Computed values

Within r2SCAN+rVV10, the Ruddlesden–Popper (RP) compound Ca₄Sn₃O₁₀ (zero applied stress) (remark: not checked against measurements; the Ruddlesden-Popper cell can't hold tilts that may lower it) is found to have an energy relative to 3 perovskite CaSnO3 + 1 rock-salt CaO of 219.9 meV per formula unit.